| formula | symmetry | theory | average F nearest-neighbor distance [Å] |
|---|---|---|---|
| SbI₃Cl₇F | P1, #1 | PBE+D3(BJ) | 1.928 |
| CdCs₂ClF₃ | Immm, #71 | PBE | 2.286 |